formula	functional	remark	distance to the closest Cl atom at the transition state for the easiest surface hop [Å]	height above the topmost atom of the clean surface at the saddle point of the lowest-barrier hop [Å]	Hirshfeld spin moment (absolute value) of the diffusing adatom at the top of the lowest hopping barrier [μ_B]
single Ge_ad on Si(111) with all top-layer Si atoms singly Cl-terminated	r2SCAN+rVV10	may depend on the cell and k-mesh	2.45	1.26	0.76